Calculated properties

LAK on r²SCAN geometries gives a Zn atom (bonded to 5 O; 3.98 Å from the defect) at an O vacancy holding two H (charge 0; as two H on metals; the missing O was bonded to 2 In and 1 Ga; nearest metals In at 2.0 Å, Ga at 2.0 Å, In at 2.9 Å, Ga at 3.6 Å and Ga at 3.9 Å) in amorphous InGaZnO4 (remark: such values missed their lab check; a learned potential made the glass; includes a lasting rearrangement of the glass) a quadrupole coupling C_Q of ⁶⁷Zn of 22.7 MHz.
r2SCAN gives a Zn atom (bonded to 3 O; to 4 O without the defect; 1.74 Å from the defect) at an O vacancy (charge 0; the missing O was bonded to 1 In, 1 Ga and 2 Zn; nearest metals Ga at 1.7 Å, Zn at 1.7 Å, In at 1.8 Å, Zn at 2.3 Å and In at 3.4 Å) in In-Ga-Zn oxide (amorphous, 1:1:2 metal atomic ratio) (remark: such values missed their lab check; a learned potential made the glass) a quadrupole coupling C_Q of ⁶⁷Zn of -19.2 MHz and a field-gradient asymmetry η of 0.37.
HSE06 on r²SCAN geometries predicts that a Zn atom (bonded to 4 O; 3.52 Å from the defect) at an O vacancy (charge +2; the missing O was bonded to 1 In, 1 Ga and 2 Zn; nearest metals In at 2.2 Å, Zn at 2.6 Å, Zn at 2.8 Å, Ga at 2.9 Å and Zn at 3.0 Å) in In-Ga-Zn oxide (amorphous, 5:1:6 metal atomic ratio) (remark: such values missed their lab check; a learned potential made the glass; the structure isn't a minimum in HSE06) has a quadrupole coupling C_Q of ⁶⁷Zn of 33.0 MHz.
r2SCAN predicts that a Zn atom (bonded to 4 O; 3.00 Å from the defect) at an O vacancy (charge 0; the missing O was bonded to 3 In; nearest metals In at 1.8 Å, In at 1.9 Å, In at 2.7 Å, Zn at 3.0 Å and Zn at 3.3 Å) in indium zinc oxide (amorphous, 1 In per 1 Zn) (remark: such values missed their lab check; a learned potential made the glass) has a quadrupole coupling C_Q of ⁶⁷Zn of 23.9 MHz and a field-gradient asymmetry η of 0.42.
HSE06 on r²SCAN geometries predicts that a Zn atom (bonded to 4 O; 3.45 Å from the defect) at interstitial H (charge -1; as H on metal; nearest metals In at 1.8 Å, Ga at 2.4 Å, In at 2.6 Å, In at 3.2 Å and Zn at 3.4 Å) in In-Ga-Zn oxide (amorphous, 2:1:1 metal atomic ratio) (remark: such values missed their lab check; a learned potential made the glass; usually not the lowest form at this charge; includes a lasting rearrangement of the glass) has a quadrupole coupling C_Q of ⁶⁷Zn of -28.9 MHz.
r2SCAN predicts that a Zn atom (neighbours O at 1.95, 1.96 and 1.98 Å; H at 1.70 Å; nearest metal Zn at 2.86 Å; 1.7 Å from the defect) at an O vacancy holding one H (charge +1; as H on metal; the missing O was bonded to 4 Zn; nearest metals Zn at 1.9 Å, Zn at 2.1 Å, Zn at 2.4 Å, Zn at 2.8 Å and Zn at 2.9 Å) in In-Ga-Zn oxide (amorphous, 1:1:4 metal atomic ratio) (remark: such values missed their lab check; a learned potential made the glass) has a quadrupole coupling C_Q of ⁶⁷Zn of -5.8 MHz and a field-gradient asymmetry η of 0.63.
HSE06 on r²SCAN geometries predicts that a Zn atom (bonded to 4 O; 2.66 Å from the defect) at an O vacancy holding two H (charge +2; as one H on metal and a hydroxyl; the missing O was bonded to 3 In and 1 Ga; nearest metals Ga at 1.8 Å, In at 2.3 Å, In at 2.3 Å, In at 2.3 Å and In at 3.5 Å) in In-Ga-Zn oxide (amorphous, 5:1:3 metal atomic ratio) (remark: such values missed their lab check; a learned potential made the glass; the sign means little, as η is near 1) has a quadrupole coupling C_Q of ⁶⁷Zn of -18.0 MHz.
r2SCAN predicts that a Zn atom (bonded to 3 O; to 4 O without the defect; 2.36 Å from the defect) at an O vacancy (charge +2; the missing O was bonded to 1 Ga and 3 Zn; nearest metals Ga at 2.1 Å, Zn at 2.2 Å, Zn at 2.4 Å, Zn at 3.1 Å and Zn at 3.1 Å) in amorphous Ga-Zn oxide (Ga:Zn = 1:2) (remark: such values missed their lab check; a learned potential made the glass) has a quadrupole coupling C_Q of ⁶⁷Zn of 52.5 MHz and a field-gradient asymmetry η of 0.69.
LAK on r²SCAN geometries gives a Zn atom (bonded to 4 O; 3.16 Å from the defect) at an O vacancy (charge +2; the missing O was bonded to 2 In and 2 Zn; nearest metals In at 2.4 Å, Zn at 2.7 Å, In at 2.8 Å, Zn at 3.2 Å and In at 3.6 Å) in In-Ga-Zn oxide (amorphous, 2:1:2 metal atomic ratio) (remark: such values missed their lab check; a learned potential made the glass; includes a lasting rearrangement of the glass) a quadrupole coupling C_Q of ⁶⁷Zn of 23.9 MHz.
HSE06 on r²SCAN geometries predicts that a Zn atom (bonded to 4 O; 3.94 Å from the defect) at an O vacancy holding one H (charge +1; as H on metal; the missing O was bonded to 3 In; nearest metals In at 2.1 Å, In at 2.2 Å, In at 2.9 Å, In at 3.5 Å and Zn at 3.6 Å) in amorphous In-Zn oxide (In:Zn = 1:5) (remark: such values missed their lab check; a learned potential made the glass) has a quadrupole coupling C_Q of ⁶⁷Zn of -17.3 MHz.
LAK on r²SCAN geometries predicts that a Zn atom (bonded to 4 O; 3.90 Å from the defect) at an O vacancy (charge 0; the missing O was bonded to 1 Ga and 3 Zn; nearest metals Zn at 2.1 Å, Zn at 2.1 Å, Zn at 2.5 Å, Ga at 2.6 Å and Ga at 3.1 Å) in In-Ga-Zn oxide (amorphous, 1:3:6 metal atomic ratio) (remark: such values missed their lab check; a learned potential made the glass; the sign means little, as η is near 1) has a quadrupole coupling C_Q of ⁶⁷Zn of 16.2 MHz.
LAK on r²SCAN geometries predicts that a Zn atom (bonded to 4 O; 3.42 Å from the defect) at interstitial H (charge -1; as H on metal; nearest metals Zn at 1.8 Å, In at 1.9 Å, Ga at 2.7 Å, In at 3.2 Å and Ga at 3.2 Å) in In-Ga-Zn oxide (amorphous, 1:3:2 metal atomic ratio) (remark: such values missed their lab check; a learned potential made the glass; usually not the lowest form at this charge) has a quadrupole coupling C_Q of ⁶⁷Zn of -23.1 MHz.